| Compound | Space group | System | Theory | Result |
|---|---|---|---|---|
| ReNi<sub>2</sub>(001) surface | Immm | no spin | r2SCAN | surface energy 2.63 J/m² |
| AcNi<sub>2</sub>Ge<sub>2</sub> | C2/c | - | r2SCAN | net magnetic moment μ 0.00 μ_B/atom |